First-principles data

[DFT-r2SCAN] GaIn2Zr in I4/mmm, neutral Ga vacancy defect (Vac_Ga), 36 atoms per supercell: mean radial displacement of the defect's first coordination shell (positive outward) = -0.018 angstrom, displacement d_max of the most displaced host atom = 0.135 angstrom